[PBEsol] intermetallic MnCu14Sn (P4/mmm, no. 123): volume per atom = 12.1 A^3/atom
[PBEsol] InAlN2 (P3m1): volume per atom = 12.9 A^3/atom
[optB88-vdW] AgAsCu2Se4 (P-42m, no. 111): volume per atom = 22.0 A^3/atom
[PBEsol] Al2AsBP2 (P3m1, no. 156): volume per atom = 18.2 A^3/atom
[PBEsol] intermetallic Ta8NbV5 (Pm, no. 6), [100] axis strained uniaxially by -2%: volume per atom = 16.0 A^3/atom
[r²SCAN] intermetallic ScPdSn (P-62m, no. 189), [0001] axis strained uniaxially by -2%: volume per atom = 19.4 A^3/atom
[rVV10] ordered WS1.5Se0.5 (R3m, no. 160): volume per atom = 19.2 A^3/atom
[PBEsol] Sc2Fe2CSn2 (C2/m), no spin: volume per atom = 16.0 A^3/atom